HfO$_{2}$ with the monoclinic P21/c structure and dual cation substitution by Mg (6.25%) and Nb (12.5%), relaxed lattice parameters and positions (zero stress), one Hf$_{26}$Nb$_{4}$Mg$_{2}$O$_{64}$ SQS, no configurational averaging; r²SCAN+rVV10; average Z*$_{Born}$(Nb) 6.05 e; average Z*$_{Born}$(Hf) 5.18 e; average Z*$_{Born}$(Mg) 2.41 e; average Z*$_{Born}$(O) -2.56 e